B3LYP-D4/C-PCM with 12 explicit outer waters predicts that [Hg(NO3)(H2O)5]⁺(aq) (octahedral, singlet, ligand bound by 1 O; ligand, in any protonation state: nitrate) has a mean coordination bond length ⟨Hg–O_lig⟩ of 2.594 Å, a mean Hg–O(water) bond distance of 2.402 Å, a total number of HBs donated to the outer solvating waters of 10 and a H-bond count with outer waters (solute as acceptor) of 6.